[DFT (r2SCAN)] In8Cu4Ca [C2/m], neutral vacant copper site, 26-atom host supercell: DOS near E_F (about ±0.4 eV) = 0.324 states/eV per atom
[DFT (r2SCAN)] ordered Mg0.8Zn0.2Cu [P4/mmm], (110) surface, 4.4 Å thick film: specific surface energy = 1.01 J/m^2
[rVV10] ordered HfS1.5Se0.5 [Pm], atomically thin sheet, 2 layers thick (remark: doubtful: two programs disagree under rVV10): hole effective mass m_h* harmonically averaged over directions = 0.230 m_0
[hybrid DFT (HSE06)] BaAg2AlSe4 [I222], (010) surface, 10.7 Å film (remark: doubtful: it includes the strain energy of another functional's geometry): specific surface energy = 0.31 J/m^2
[PET-OMat-S (machine-learned potential)] CuLaSrTe3 [P21/m]: E_form = -1.25 eV per atom
[hybrid DFT (HSE06)] SnGe [P-4m2]: DOS near E_F (about ±0.4 eV) = 0.062 states/eV per atom
[hybrid DFT (HSE06)] Rh2La [P63/mmc], (10-10) surface, 9.3 Å thick film (remark: doubtful: it includes the strain energy of another functional's geometry): specific surface energy = 1.40 J/m^2
[r²SCAN+SOC] HgCuSI [Pna21] (remark: doubtful: it includes the strain energy of another functional's geometry): E_form = -0.36 eV per atom
[HISS] Sn2Hf2S7Se [Pm], bismuth incorporated on the tin sublattice (next to 4 S and 2 Se), substitution level 1/4 (remark: doubtful): total magnetic moment per cell = 0.500 μ_B, maximum site-projected spin moment = 0.088 μ_B
[hybrid DFT (HSE06)] AgAuTa, (110)-oriented film, ca. 8 Å thick: E_vac − E_F = 4.35 eV
[OFR2] Pt5RuTi2 [Pbam], neutral vacant titanium site, 32-atom cell, chemical potentials of the pure elements (remark: doubtful: it includes the strain energy of another functional's geometry): formation enthalpy = 4.09 eV
[hybrid DFT (HSE06)] CdZn2S3 [Imm2], Ag substituting for Cd, 1 in 5: computed maximum bandgap in the neighbourhood of the Fermi energy = 2.551 eV, computed E_LUMO − E_HOMO = 0.000 eV